First-principles data

According to DFT-LDA, (Zn, Si)-codoped w-GaN with Zn on 12.5% and Si on 12.5% of cation sites (zero external stress, single Ga36Zn6Si6N48 SQS cell, lowest-lying free (unconstrained) switching path found, 48-f.u. cell) (remark: not checked against measurements) has an energy barrier to polarisation reversal, ΔEb of 104.7 meV per formula unit.
According to rev-vdW-DF2, adsorbed CHCHCHCHCHCC on Mo(110) (remark: this method missed its lab check) has an E_form using CH4 gas and H2 gas as references of 4.95 eV.
According to ωB97M-V without VV10//ωB97X-D3(BJ), gaseous Fe(O2CH) (name: (formato)iron) (remark: not checked against measurements; a ground state's spin is unsure) has an orientationally averaged static electronic polarizability of 8.83 Å^3.
At the r²SCAN level, interstitial C at the Frank partial of interstitial type in Si [Fd-3m] (Burgers vector 1/3⟨111⟩, line along ⟨110⟩, fault plane (111), core structure: 5/7 ring, with every atom fourfold, one defect per 15.4 Å of line) (remark: this method missed its lab check) shows a binding energy to the dislocation in charge state 0 (positive = attractive) of 2.61 eV.
At the GGA-PBEsol level, P42/nmc Hf0.5Zr0.5O2 containing 6.25 cation% Y, 6.25 cation% Gd and compensating vacancies on 3.12% of O sites (zero stress, one Hf14Zr14Y2Gd2O62 special quasirandom structure (SQS)) (remark: the same calculation in r2SCAN+rVV10 missed its lab check; the tetragonal cell is distorted, and is tetragonal only on average; nearer to cubic than to tetragonal) shows a ΔE relative to the polar Pca2_1 phase of -25.3 meV per formula unit.
At the RPBE//rev-vdW-DF2 level, the reaction Si2Cl6* → 2 SiCl3* on Si-terminated C54-TiSi2(111) (remark: only an estimate, as no saddle converged; the reactant is unbound in this method, so this means little) shows a barrier height from the adsorbed reactant to the transition state of 1.53 eV.
According to harmonic transition-state theory on optB88-vdW//rev-vdW-DF2, W(CO)6* → W(CO)5* + CO* on W(110) (remark: the same calculation in rev-vdW-DF2 missed its lab check on barriers; the path may rise further; only an estimate, as no saddle converged) has a log10 of the forward rate constant in s⁻¹ at 200 °C of 7.6, a log10 of the forward rate constant in s⁻¹ at 300 °C of 8.3, a log10 of the forward rate constant in s⁻¹ at 400 °C of 8.8, a log₁₀(k_−1/s⁻¹), reverse step, per site with θ = 1 for each reacting adsorbate, T = 300 °C of -35.8 and a log10 of the reactive sticking coefficient at 300 °C of -4.7.
According to HSE06 ΔSCF on r2SCAN geometries, a Zn atom (neighbours O at 1.98, 2.05, 2.09 and 2.33 Å; H at 1.74 Å; nearest metal In at 3.10 Å; 1.74 Å from the defect) at interstitial H (charge -1; as H on metal; nearest metals Zn at 1.7 Å, In at 2.0 Å, Zn at 2.1 Å, Ga at 2.7 Å and Ga at 3.4 Å) in amorphous InGaZnO4 (cooled at 270 K/ps) (remark: not checked against measurements; a learned potential made the glass; usually not the lowest form at this charge; without the cell's charged background, about 0.2 eV higher per unit of positive charge) has a Zn 2p core-level shift (CLS) from the mean Zn binding energy in the pristine film of 0.23 eV.
At the DFT-LDA level, Y-doped polar orthorhombic ZrO2 (Pca2₁) with Y on 6.25% of cation sites and charge-compensating vacancies on 1.56% of O sites (in-plane lattice fixed to the polar phase's (111) plane at -1% biaxial strain, most stable orientation of this phase, one Zr30Y2O63 special quasirandom structure) (remark: not checked against measurements) shows an energy relative to the polar o-phase (Pca2_1) film of -0.3 meV per formula unit.
At the DD-PBE0 on HSE06 geometries level, Mn on Si's site in β-Si3N4 [P63/m] (charge -1, spin 2, about Cs symmetry, nucleus: N with 2 Si at 1.69 Å and 1 Mn at 1.89 Å, 1.89 Å from the atom with the most spin) shows an a_iso(¹⁴N) of -0.71 MHz, a nitrogen-14 anisotropic hyperfine parameter (A∥ − a)/2 of 0.97 MHz, a ¹⁴N nuclear quadrupole coupling constant of -1.81 MHz and a site spin magnetisation (Voronoi-cell integration) of 0.051 electrons.
According to transition-state theory on rev-vdW-DF2//r2SCAN+rVV10, the reaction [C2H3O2]* + CoCp2 → C5H5* + [C2H3O2]Co(C5H5) (CoCp2 = bis(cyclopentadienyl)cobalt) at a full inhibitor layer of acetic acid (bound by AcOH + OH* → C2H3O2* + H2O; 0.7 per nm²) on SiOCH, modeled as methylated amorphous SiO2 with 2.8 Si-CH3 and 1.4 OH per nm² (at a gas pressure of 10 Pa, in a 1.45 nm² simulation cell) (remark: not checked against measurements; a higher saddle may lie on the way; from a constrained structure, not a true saddle; its electronic state is in doubt; one patch of a glass that a learned potential made; the by-product is still bonded; the slab may have a lower form; with estimated vibrations) has a log₁₀ of the net reaction rate per surface site (s⁻¹) at 150 °C, side reactions ignored of -29.3, a log₁₀ of the net reaction rate per surface site (s⁻¹) at 250 °C, side reactions ignored of -23.7 and a log₁₀ of the net reaction rate per surface site (s⁻¹) at 350 °C, side reactions ignored of -19.9.
According to r²SCAN, the Σ29 (423)[11-2] symmetric tilt grain boundary in CsCl-type RuAl has a smallest distance between two Al atoms of 2.69 angstrom, a shortest Al-Ru contact of 2.32 angstrom and a smallest distance between two Ru atoms of 2.46 angstrom.
At the r²SCAN level, the (Si_Zn–Na_Zn) defect complex in zinc oxide (in the q = +1 charge state) shows an atoms-in-molecules (AIM) charge of one oxygen atom 1.1 Å from the defect's center of -1.51 e, an average partial charge from Bader analysis of 2 oxygen atoms 2.3 Å away from the defect center of -1.49 e, an average partial charge from Bader analysis of 2 oxygen atoms 2.7 Å away from the defect center of -1.29 e, an atoms-in-molecules (AIM) charge of one zinc atom 2.8 Å from the defect's center of 1.28 e, an atoms-in-molecules (AIM) charge of one oxygen atom 3.2 Å from the defect's center of -1.49 e and an average partial charge from Bader analysis of 2 oxygen atoms 3.6 Å away from the defect center of -1.28 e.
At the scalar-relativistic CCSD(T) level, a free pair of neutral silicon and lead atoms (lowest potential curve found, separated-atom asymptote set to zero) (remark: not checked against measurements; lacks spin-orbit coupling, which matters here) shows a potential energy of interaction with the atoms 1 Å apart of 139.1 eV, a potential energy of interaction with the atoms 1.1 Å apart of 89.16 eV, a potential energy of interaction with the atoms 1.2 Å apart of 58.07 eV, a potential energy of interaction with the atoms 1.3 Å apart of 38.07 eV, a potential energy of interaction with the atoms 1.4 Å apart of 24.84 eV and a potential energy of interaction with the atoms 1.5 Å apart of 15.90 eV.
At the ωB97M-V without VV10//ωB97X-D3(BJ) level, gaseous CuCp(NH3) (name: ammine(cyclopentadienyl)copper) shows a dipole moment of 6.42 D.
At the scalar-relativistic CCSD(T) level, a free pair of neutral oxygen and zirconium atoms (lowest-energy state found, classical scattering from the repulsive branch, as a function of c.m. collision energy) (remark: not checked against measurements; less sure, as one determinant describes the pair poorly) shows a momentum transfer cross-section σmt at a collision energy of 300 eV of 1.59 Å² and a momentum transfer cross-section σmt at a collision energy of 1000 eV of 0.787 Å².
According to HSE06 (partly with r2SCAN force constants) + T-matrix and Boltzmann transport, the Pd_In defect in bixbyite indium oxide [Ia-3, #206] (1 × 10²⁰ cm⁻³ defects in the +1 charge state on S6 indium sites, excluding phonon scattering by free carriers) (remark: the same calculation in r2SCAN missed its lab check on dopants that give free carriers; the defect's scattering is probably a little low) has a κph at room temperature for a 20 nm phonon-boundary scattering length of 3.63 W/(m K), a κph at room temperature for a 100 nm phonon-boundary scattering length of 5.95 W/(m K) and a κph at room temperature for a 1000 nm phonon-boundary scattering length of 9.84 W/(m K).
At the rev-vdW-DF2 level, the reaction of adsorbed Ta(CH3O)2 with adsorbed H to form adsorbed Ta(CH3O) and adsorbed CH3OH on the Al-terminated (110) facet of Al3Ta (remark: this method puts whole depositions too far uphill) shows a reaction energy with each species adsorbed separately of 1.08 eV.
At the transition-state theory on r2SCAN+rVV10 level, the reaction SiMe2(tBu)(NMe2) → C8H20NSi* + H* (by C-H scission, with the H going to the surface's N; SiMe2(tBu)(NMe2) = (tert-butyl)(dimethylamino)dimethylsilane) on clean TiN(100) (at a gas pressure of 10 Pa, in a 1.16 nm² simulation cell) (remark: this method missed its lab check on sticking probabilities; with estimated vibrations) shows a log₁₀ of the Arrhenius prefactor for the surface reaction starting from the adsorbed state, in s⁻¹, at 250 °C of 13.0 and a log10 of the rate constant from the adsorbed state in s⁻¹ at 250 °C of 3.3.
According to HISS, the Ge_N defect in aluminum nitride (N↑ − N↓ equivalent to 3 μB at q = +2 and 2 μB at q = +1) (remark: such barriers missed their lab check, and real ones can be far lower) has an Eb,p (classical, CC diagram, q = +1 before capture) of 0.72 eV and a Marcus-theory energy barrier to hole capture, initial charge +1 of 0.58 eV.
At the LAK on r2SCAN geometries level, a Zn atom (bonded to 4 O; 3.87 Å from the defect) at an O vacancy holding one H (charge -1; as H on metal; the missing O was bonded to 2 Ga and 1 Zn; nearest metals Zn at 1.7 Å, Ga at 1.8 Å, Ga at 2.6 Å, Zn at 2.9 Å and In at 3.2 Å) in amorphous In-Ga-Zn oxide (In:Ga:Zn = 2:1:2) (remark: such values missed their lab check; a learned potential made the glass; it may ionize in a larger cell; metals trap two of the electrons, and in HSE06 such forms are almost never as stable as charge +1; includes a lasting rearrangement of the glass) shows a ⁶⁷Zn quadrupolar coupling constant C_Q of 15.4 MHz.
At the r²SCAN level, a Ga atom (bonded to 5 O; 2.63 Å from the defect) at interstitial H (charge -1; as a hydroxyl; nearest metals Ga at 2.5 Å, Ga at 2.6 Å, Ga at 2.6 Å, In at 2.9 Å and In at 2.9 Å) in amorphous In-Ga-Zn oxide (In:Ga:Zn = 2:3:1) (remark: not checked against measurements; a learned potential made the glass; it may ionize in a larger cell; metals trap two of the electrons, and in HSE06 such forms are almost never as stable as charge +1; without the cell's charged background, about 0.2 eV higher per unit of positive charge; with the core hole its sign may differ) shows a Ga 1s binding energy shift without final-state effects, relative to the Ga average in the defect-free film of 0.36 eV and an initial-state Ga 1s core-level shift (CLS) from the same atom's binding energy in the pristine structure of -0.06 eV.
At the r²SCAN level, Rh on Zr's site in monoclinic ZrO2 [P21/c] (net spin 3 μB at charge +2 and 2 μB at charge +1) (remark: the same atoms are lower as another defect; the host also self-traps holes; such energies were too low in their lab check) shows a vertical photoionization energy for hole emission from charge state +2 of 0.73 eV.
According to transition-state theory on rev-vdW-DF2//r2SCAN+rVV10, tetrakis(dimethylamido)hafnium adsorbed on hydroxylated monoclinic HfO2(-111), with 2.3 terminal OH and 2.3 bridging OH per nm² (1.31 nm² cell) (remark: not checked against measurements) has an Arrhenius desorption activation energy of the intact molecule at 250 °C of 2.23 eV, a log10 of the molecular desorption rate constant in s⁻¹ at 150 °C of -1.2, a log10 of the molecular desorption rate constant in s⁻¹ at 250 °C of 3.9, a log10 of the molecular desorption rate constant in s⁻¹ at 350 °C of 7.3 and a log10 of the molecular desorption rate constant in s⁻¹ at 450 °C of 9.7.
According to GGA-PBEsol, scandium-on-aluminum-site plus aluminum monovacancy pair in cubic Al2Sc [Fd-3m, #227] (remark: the same calculation in r2SCAN missed its lab check on diffusion in compounds) has an effective defect formation energy in the stoichiometric compound at 300 °C of 2.46 eV.
According to RPBE//r2SCAN+rVV10, the ligand transfer F* + AlCl3 → Cl* + AlFCl2, which hands Cl to a top Al atom (originally bonded to 5 F) on α-AlF3(01-12) at its fivefold site (1.92 nm² cell) (remark: not checked against measurements; the ligand ends on another atom) has a net reaction energy including product desorption, relative to the separated reactants of 0.20 eV.
At the r2SCAN+rVV10//rev-vdW-DF2 level, the elementary step CH3I* + * → CH3* + I* on TaSi2(10-12) with Si termination (remark: not checked against measurements; the surface itself rearranges) shows a reaction energy with each species adsorbed separately of -1.89 eV.
At the RPBE + defect scattering theory level, Ga on Rh's site in Rh [Fm-3m] shows a residual resistivity increase per at.% of defects, dilute limit of 3.22 μΩ cm per at.%.
At the HSE06 (partly with r2SCAN force constants) + T-matrix and Boltzmann transport level, interstitial B in zinc-blende GeSi [F-43m] (ordered model, charge +1, no free-carrier scattering, 1e20 defects/cm³) (remark: the same calculation in r2SCAN missed its lab check on dopants that give free carriers; from a small supercell, whose images affect the defect strongly; the real, disordered material conducts heat much less well) shows a relative lowering of the 300 K lattice thermal conductivity of 37 % and an extra thermal resistivity at room temperature of 4.4 m K/kW.
At the GGA-PBEsol level, the (111)[1-10] symmetric tilt grain boundary in θ-CuAl2 (remark: not checked against measurements; a lower structure may exist) shows an interfacial work of separation of 2.40 J/m2.
According to HSE06 on r2SCAN+rVV10 geometries, (Al, F)-codoped Pbcn HfO2 with 6.25% of the cations replaced by Al and 3.12% of the anions by F (zero stress, one Hf30Al2O62F2 special quasirandom structure (SQS)) (remark: not checked against measurements) has a ΔE relative to the polar Pca2_1 phase of -23.7 meV per formula unit.
According to r²SCAN, interstitial H next to interstitial H in zinc-blende GaAs [F-43m] (in its lowest form at each charge) has a relaxation volume in charge state 0 of 6.2 Å^3, a lowest (most negative or least positive) strain derivative of the formation energy among defect orientations, (001) biaxial tension, q = 0 of -39 meV/%, a largest (most positive or least negative) strain derivative of the formation energy among defect orientations, (001) biaxial tension, q = 0 of -29 meV/%, a dE_f/dε for uniaxial stress ∥ [110] (ε > 0 in tension, q = 0, min. over orientations) of -19 meV/% and a rate of change of the formation energy with uniaxial-stress tensile strain along [110], q = 0, highest value over orientations of -14 meV/%.